Simulation summary

Y3PdZn3Si2 (P31m, no. 157), neutral Pd interstitial, 27-atom simulation cell, with respect to the elemental phases / HSE06 (remark: doubtful: it includes the strain energy of another functional's geometry) / formation enthalpy 1.20 eV
Sc4InAlN6 (Pmm2, no. 25), neutral vacant N site (site 2 of 6), 48-atom simulation cell, with respect to the elemental phases / LDA (remark: doubtful: it includes the strain energy of another functional's geometry) / formation enthalpy 4.40 eV
MgGa2Te4 (R-3m), neutral Te-on-Mg antisite, 28-atom cell, from the pure elements / r2SCAN+D3(BJ) (remark: doubtful) / formation enthalpy 3.58 eV
Ir3Si7 (Im-3m, no. 229), neutral vacant Si site (next to 4 Ir), 40-atom supercell, Ir-rich conditions / SevenNet-0 (machine-learned potential) / formation enthalpy -1.37 eV
CuGa4AlO8 (F-43m, no. 216), neutral vacant O site (next to 1 Cu and 3 Ga), 28-atom simulation cell, with respect to the elemental phases / r²SCAN / formation enthalpy 3.89 eV
Ir3Ni (P4/mmm, no. 123), neutral Ni antisite on the Ir site (next to 12 Ir), 32-atom supercell, Ir-rich conditions / r2SCAN+SOC (remark: doubtful: it includes the strain energy of another functional's geometry) / formation enthalpy 0.07 eV
LaRhPF (P4/nmm, no. 129), neutral La antisite on the Rh site, 32-atom simulation cell, with respect to the elemental phases / vdW-DF3-opt2 (remark: doubtful: it includes the strain energy of another functional's geometry) / formation enthalpy 2.85 eV
Sc4Se3S (Cmmm), neutral Se vacancy (site 1 of 2), 32-atom cell, from the pure elements / r2SCAN+SOC (remark: doubtful: it includes the strain energy of another functional's geometry) / formation enthalpy 4.07 eV
SbSI (C2/m, no. 12), neutral Sb interstitial, 36-atom simulation cell, with respect to the elemental phases / vdW-DF2 (remark: doubtful: it includes the strain energy of another functional's geometry) / formation enthalpy 2.78 eV
Ca2LaAgF8 (I4/mmm, no. 139), neutral Ag antisite on the Ca site, 24-atom simulation cell, with respect to the elemental phases / PET-OMat-S (machine-learned potential) / formation enthalpy 8.54 eV
Ti2Rh5Si (Pbam, no. 55), neutral vacant Ti site, 32-atom simulation cell, with respect to the elemental phases / PBEsol / formation enthalpy 4.02 eV
Ti2CF2, neutral vacant Ti site in a sheet, 45-atom simulation cell, with respect to the elemental phases / PET-MAD-S 1.6 (machine-learned potential) / formation enthalpy 3.38 eV
CaGd2O4 (Fd-3m, no. 227), neutral vacant Gd site, 28-atom simulation cell, with respect to the elemental phases / r²SCAN / formation enthalpy 12.84 eV
PdF3 (R-3c, no. 167), neutral vacant Pd site, 32-atom supercell, Pd-rich conditions / PET-OMAD-S (machine-learned potential) / formation enthalpy 3.30 eV
SbTeCl (P3m1), neutral Cl vacancy, 27-atom cell, from the pure elements / r2SCAN+D3(BJ) / formation enthalpy 2.22 eV
TaNb2MoS8 (Pmm2, no. 25), neutral vacant S site (site 2 of 4), 24-atom simulation cell, with respect to the elemental phases / HSE06+D3(BJ) (remark: doubtful: it includes the strain energy of another functional's geometry) / formation enthalpy 2.85 eV